an isolated pair of neutral Rh and Ta atoms, lowest electronic state found, relative to the separate atoms by scalar-relativistic CCSD(T) (remark: not checked against measurements; lacks spin-orbit coupling, which matters here) -> interaction energy (2 Å apart) -4.529 eV
amorphous Ga-Zn oxide (Ga:Zn = 1:1), O vacancy holding one H (charge 0; as H on metal; the missing O was bonded to 2 Ga and 1 Zn; nearest metals Ga at 1.8 Å, Ga at 2.0 Å, Zn at 2.4 Å, Ga at 3.6 Å and Ga at 3.7 Å) by r2SCAN meta-GGA (remark: not checked against measurements; a learned potential made the glass; this form is never the stable one in HSE06) -> standard deviation of the whole ESR pattern from In, Ga and H hyperfine splittings 16.0 mT, standard deviation of the whole ESR pattern from In, Ga and H hyperfine splittings (without the nucleus that adds most) 5.4 mT, participation ratio of the spin (as a share of a cell of about 160 atoms) 0.038
β-carborundum, substitutional Er on the C site by r²SCAN with HSE06 band edges (remark: an unsure finite-size correction; this method missed its lab check; 4f levels left out) -> transition level above valence band (+4/+3) 0.36 eV, transition level below conduction band (+4/+3) 1.86 eV, transition level above valence band (+3/+2) 1.09 eV, transition level below conduction band (+3/+2) 1.14 eV
single manganese adatom at a close-packed step of Cu(100) by transition-state theory on PBEsol with r²SCAN+rVV10's prefactor (remark: the same calculation in r2SCAN+rVV10 missed its lab check on barriers) -> rate per path of hopping on the terrace (25 °C) 7000 s⁻¹, rate per path of hopping on the terrace (100 °C) 390000 s⁻¹, rate per path of hopping on the terrace (250 °C) 3.8e+07 s⁻¹, rate per path of hopping on the terrace (400 °C) 4.8e+08 s⁻¹